formula	space group	system	functional	surface formation energy [J/m²]
calcite-type InBO3	R-3c	(10-17) surface	r2SCAN meta-GGA	1.20
Cd2Nb2O7	Fd-3m	(210) surface	r2SCAN meta-GGA	1.26
LiMg2SbP	Cm	(11-1) surface	r2SCAN+rVV10	0.66
FePtSb6	No. 12	(1 0 0) surface, NSP calculation	r2SCAN meta-GGA	0.88
LiCu2Si3P3S3	No. 144	(10-10) surface	r2SCAN+rVV10	0.84
CaB2C14	Pm	(001) surface	r2SCAN meta-GGA	0.06
Y4BiO4Te	No. 123	(0 0 1) surface	r2SCAN meta-GGA	0.70
TiFe4Co2Al2Si3	No. 164	(0001) surface, NSP calculation	r2SCAN meta-GGA	2.89
NaAuSn2Cl6	No. 205	(1 1 0) surface	r2SCAN meta-GGA	0.16
AgBr2	No. 129	(0 0 1) surface	r2SCAN+rVV10	0.16
AgAu2Ge2Si3P6	I-42m	(100) surface	r2SCAN meta-GGA	1.05
K5MnZrTaO5F6	No. 129	(1 0 0) surface	r2SCAN+U+rVV10	0.92